Computed values

With HSE06 on r²SCAN+rVV10 geometries, we obtain for 6-layer MoS2 with the layer registry AbA/BcB/AbA/CaC/BcB/CaC (anion positions in capital letters, lowest atomic plane first) (remark: not checked against measurements) a site-averaged electrostatic potential difference φ_2 − φ_1 (layers indexed bottom to top) of -42.2 mV, a site-averaged electrostatic potential difference φ_3 − φ_2 (layers indexed bottom to top) of 50.8 mV, a site-averaged electrostatic potential difference φ_4 − φ_3 (layers indexed bottom to top) of 51.8 mV, a site-averaged electrostatic potential difference φ_5 − φ_4 (layers indexed bottom to top) of 50.6 mV and a site-averaged electrostatic potential difference φ_6 − φ_5 (layers indexed bottom to top) of -56.0 mV.
With optB86b-vdW, we obtain for a 5-layer stack of InSe in AbbA BccB CaaC BccB CaaC stacking (sites lettered from the bottom, anions in capitals) (remark: not checked against measurements) a site-averaged electrostatic potential difference φ_2 − φ_1 (layers indexed bottom to top) of 11.5 mV, a site-averaged electrostatic potential difference φ_3 − φ_2 (layers indexed bottom to top) of -6.3 mV, a site-averaged electrostatic potential difference φ_4 − φ_3 (layers indexed bottom to top) of 10.7 mV and a site-averaged electrostatic potential difference φ_5 − φ_4 (layers indexed bottom to top) of -30.2 mV.
With rev-vdW-DF2, we obtain for a 6-layer stack of BN in Ab Bc Ca Ab Bc Ab stacking (sites lettered from the bottom, anions in capitals) (remark: not checked against measurements) a site-averaged electrostatic potential difference φ_2 − φ_1 (layers indexed bottom to top) of 163.0 mV, a site-averaged electrostatic potential difference φ_3 − φ_2 (layers indexed bottom to top) of 143.3 mV, a site-averaged electrostatic potential difference φ_4 − φ_3 (layers indexed bottom to top) of 141.9 mV, a site-averaged electrostatic potential difference φ_5 − φ_4 (layers indexed bottom to top) of 134.0 mV and a site-averaged electrostatic potential difference φ_6 − φ_5 (layers indexed bottom to top) of -157.1 mV.
Calculations on 6L WSe2 (AbA/BcB/CaC/AbA/BcB/AbA) (anion positions in capital letters, lowest atomic plane first) with r²SCAN+rVV10 (remark: not checked against measurements) yield a site-averaged electrostatic potential difference φ_2 − φ_1 (layers indexed bottom to top) of -40.1 mV, an areal density of electrons transferred upward from layer 1 to layer 2 of 1.34 ×10¹² cm⁻², a site-averaged electrostatic potential difference φ_3 − φ_2 (layers indexed bottom to top) of -48.6 mV, an areal density of electrons transferred upward from layer 2 to layer 3 of 1.45 ×10¹² cm⁻², a site-averaged electrostatic potential difference φ_4 − φ_3 (layers indexed bottom to top) of -49.0 mV and an areal density of electrons transferred upward from layer 3 to layer 4 of 1.45 ×10¹² cm⁻².